With PBE, we obtain for the (110) facet of PtInGa (space group F4̄3m, cubic) (8.8 Å film) an average distance from each atom to its closest neighbor of 2.622 Å, a geometric slab thickness excluding atomic radii of 7.163 Å and a shortest interatomic distance of 2.543 Å.

Calculations on the (001) facet of Nb₂HfO₆ (space group P4₂/mnm, tetragonal) (17.9 Å film) with PBEsol yield an average distance from each atom to its closest neighbor of 1.986 Å, a geometric slab thickness excluding atomic radii of 16.51 Å and a shortest interatomic distance of 1.913 Å.

Calculations on the (010) facet of ordered Cd₀.₇₅Hg₀.₂₅Te (space group Cm, monoclinic) (6.9 Å film) with PBEsol yield an average distance from each atom to its closest neighbor of 2.768 Å, a geometric slab thickness excluding atomic radii of 5.006 Å and a shortest interatomic distance of 2.746 Å.

With PBEsol, we obtain for a (001) film of LiF (about 10 Å thick, with Na for the outermost Li) an average distance from each atom to its closest neighbor of 2.002 Å, a separation of the outermost nuclei along the surface normal of 8.640 Å and a first-neighbor distance from a substitutional site to the film's host atoms of 2.002 Å.

Calculations on a (110) film of GaAlN2 (about 8 Å thick ({100} on the underlying cubic axes), with B for the outermost Al) with PBEsol yield an average distance from each atom to its closest neighbor of 1.867 Å, a separation of the outermost nuclei along the surface normal of 6.400 Å and a first-neighbor distance from a substitutional site to the film's host atoms of 1.494 Å.

With PBEsol, we obtain for the (010) surface of Nb2WVO8 (space group Cmm2) (6.8 Å film) (remark: not the ground state) an average distance from each atom to its closest neighbor of 1.920 Å, a geometric slab thickness excluding atomic radii of 6.810 Å and a shortest interatomic distance of 1.842 Å.

Calculations on the (010) facet of Si₂GeN₄ (space group P2₁/m, monoclinic) (7.4 Å film) with PBEsol yield an average distance from each atom to its closest neighbor of 1.708 Å, a geometric slab thickness excluding atomic radii of 6.520 Å and a shortest interatomic distance of 1.610 Å.

Calculations on the (100) facet of BaLi₂GeS₄ (space group I4̄2m, tetragonal) (10.0 Å film) with r2SCAN yield an average distance from each atom to its closest neighbor of 2.393 Å, a geometric slab thickness excluding atomic radii of 9.359 Å and a shortest interatomic distance of 2.193 Å.

With PBEsol, we obtain for the (001) surface of InBeN (space group Cmce) (10.1 Å film) an average distance from each atom to its closest neighbor of 1.837 Å, a geometric slab thickness excluding atomic radii of 9.473 Å and a shortest interatomic distance of 1.554 Å.

With PBE, we obtain for the (100) facet of LiAl₃ (space group I4/mmm, tetragonal) (12.1 Å film) an average distance from each atom to its closest neighbor of 2.805 Å, a geometric slab thickness excluding atomic radii of 10.73 Å and a shortest interatomic distance of 2.730 Å.

With PBE, we obtain for the (110) facet of W₂CoNi (space group Pmmm, orthorhombic) (4.3 Å film) an average distance from each atom to its closest neighbor of 2.497 Å, a geometric slab thickness excluding atomic radii of 2.723 Å and a shortest interatomic distance of 2.479 Å.

With PBEsol, we obtain for the (010) facet of PtNiCu₂ (space group C2/m, monoclinic) (6.6 Å film) an average distance from each atom to its closest neighbor of 2.464 Å, a geometric slab thickness excluding atomic radii of 5.139 Å and a shortest interatomic distance of 2.431 Å.